{"formula": "Li3BaMnN3", "sg": "R-3", "case": "neutral N vacancy", "xc": "r²SCAN", "change of the net moment by a vacancy [μB]": 1}